compound	symmetry	system	theory	computed electronic band gap [eV]
Ga₂ZrLuLa	I4̄m2, No. 119	at 4 GPa	DFT-PBEsol	0.0